Task: estimate the r²SCAN + SOC result for hole carriers in tetragonal germanium monosulfide (P4/nmm) (remark: The undoped crystal's own electrons and holes change the coefficient by 10 μV/K or more up to 10¹⁸ per cm³ at 900 K, and the second set's often at heavier doping and lower temperature too. Those values hang on the gap, and on giving electrons and holes the same relaxation time. r2SCAN usually makes a gap too narrow. HSE06 gives these bands a gap of 1.13 eV).
Answer: Seebeck coefficient at 900 K (doping 1e+18 per cm³) 430 μV/K, Seebeck coefficient at 900 K (doping 1e+19 per cm³) 442 μV/K, Seebeck coefficient at 900 K (doping 1e+20 per cm³) 263 μV/K and Seebeck coefficient at 900 K (doping 1e+21 per cm³) 114 μV/K

Task: estimate the HSE06 + SOC result for holes in Ag3TiF7 (R3m) (remark: The holes are so heavy that they may hop rather than move in bands, which the calculation assumes).
Answer: Seebeck coefficient at 900 K (doping 1e+18 per cm³) 913 μV/K, Seebeck coefficient at 900 K (doping 1e+19 per cm³) 714 μV/K, Seebeck coefficient at 900 K (doping 1e+20 per cm³) 516 μV/K and Seebeck coefficient at 900 K (doping 1e+21 per cm³) 316 μV/K

Q: What does r²SCAN + SOC give for hole carriers in 2H-tungsten diselenide (remark: The undoped crystal's own electrons and holes change the coefficient by 10 μV/K or more up to 10¹⁸ per cm³ at 900 K, and the second set's often at heavier doping and lower temperature too. Those values hang on the gap, and on giving electrons and holes the same relaxation time. r2SCAN usually makes a gap too narrow. HSE06 gives these bands a gap of 1.40 eV)?
A: The Seebeck coefficient at 900 K (doping 1e+18 per cm³) is 571 μV/K, the Seebeck coefficient at 900 K (doping 1e+19 per cm³) is 465 μV/K, the Seebeck coefficient at 900 K (doping 1e+20 per cm³) is 274 μV/K and the Seebeck coefficient at 900 K (doping 1e+21 per cm³) is 103 μV/K.

Q: What does HSE06 + SOC give for electron transport in wurtzite GeSi?
A: The Seebeck coefficient at 900 K (doping 1e+18 per cm³) is -637 μV/K, the Seebeck coefficient at 900 K (doping 1e+19 per cm³) is -534 μV/K, the Seebeck coefficient at 900 K (doping 1e+20 per cm³) is -338 μV/K and the Seebeck coefficient at 900 K (doping 1e+21 per cm³) is -149 μV/K.

Task: estimate the r²SCAN + SOC result for hole carriers in orthorhombic lead sulfate (Pnma).
Answer: Seebeck coefficient at 900 K (doping 1e+18 per cm³) 820 μV/K, Seebeck coefficient at 900 K (doping 1e+19 per cm³) 621 μV/K, Seebeck coefficient at 900 K (doping 1e+20 per cm³) 423 μV/K and Seebeck coefficient at 900 K (doping 1e+21 per cm³) 226 μV/K

Q: What does r²SCAN + SOC give for electrons in Bi2MgPtO6 (P21/c)?
A: The Seebeck coefficient at 900 K (doping 1e+18 per cm³) is -716 μV/K, the Seebeck coefficient at 900 K (doping 1e+19 per cm³) is -518 μV/K, the Seebeck coefficient at 900 K (doping 1e+20 per cm³) is -321 μV/K and the Seebeck coefficient at 900 K (doping 1e+21 per cm³) is -137 μV/K.

Q: What does HSE06 + SOC give for electron transport in cubic UZnBa2O6 (Fm-3m) (remark: The electrons are so heavy that they may hop rather than move in bands, which the calculation assumes)?
A: The Seebeck coefficient at 900 K (doping 1e+18 per cm³) is -822 μV/K, the Seebeck coefficient at 900 K (doping 1e+19 per cm³) is -629 μV/K, the Seebeck coefficient at 900 K (doping 1e+20 per cm³) is -430 μV/K and the Seebeck coefficient at 900 K (doping 1e+21 per cm³) is -227 μV/K.

Task: estimate the HSE06 + SOC result for holes in BaCa2As2 (P-3m1).
Answer: Seebeck coefficient at 900 K (doping 1e+18 per cm³) 804 μV/K, Seebeck coefficient at 900 K (doping 1e+19 per cm³) 606 μV/K, Seebeck coefficient at 900 K (doping 1e+20 per cm³) 409 μV/K and Seebeck coefficient at 900 K (doping 1e+21 per cm³) 222 μV/K

Task: estimate the r²SCAN + SOC result for hole carriers in α-lithium nitride.
Answer: Seebeck coefficient at 900 K (doping 1e+18 per cm³) 783 μV/K, Seebeck coefficient at 900 K (doping 1e+19 per cm³) 587 μV/K, Seebeck coefficient at 900 K (doping 1e+20 per cm³) 390 μV/K and Seebeck coefficient at 900 K (doping 1e+21 per cm³) 203 μV/K

Task: estimate the HSE06 + SOC result for holes in Sr2Mg3H10 (C2/m).
Answer: Seebeck coefficient at 900 K (doping 1e+18 per cm³) 726 μV/K, Seebeck coefficient at 900 K (doping 1e+19 per cm³) 528 μV/K, Seebeck coefficient at 900 K (doping 1e+20 per cm³) 331 μV/K and Seebeck coefficient at 900 K (doping 1e+21 per cm³) 144 μV/K

Q: What does r²SCAN + SOC give for hole carriers in tetragonal Cd2GeSiP4 (I-4)?
A: The Seebeck coefficient at 900 K (doping 1e+18 per cm³) is 709 μV/K, the Seebeck coefficient at 900 K (doping 1e+19 per cm³) is 512 μV/K, the Seebeck coefficient at 900 K (doping 1e+20 per cm³) is 321 μV/K and the Seebeck coefficient at 900 K (doping 1e+21 per cm³) is 155 μV/K.

Task: estimate the r²SCAN + SOC result for hole carriers in monoclinic Bi3AsS6 (P2_1/m) (remark: The undoped crystal's own electrons and holes change the coefficient by 10 μV/K or more up to 10¹⁸ per cm³ at 600 K and up to 10²⁰ at 900 K, and the second set's often at heavier doping and lower temperature too. Those values, of which some even have their sign reversed, hang on the gap, and on giving electrons and holes the same relaxation time. r2SCAN usually makes a gap too narrow. HSE06 gives these bands a gap of 0.95 eV).
Answer: Seebeck coefficient at 900 K (doping 1e+18 per cm³) -225 μV/K, Seebeck coefficient at 900 K (doping 1e+19 per cm³) 58 μV/K, Seebeck coefficient at 900 K (doping 1e+20 per cm³) 325 μV/K and Seebeck coefficient at 900 K (doping 1e+21 per cm³) 145 μV/K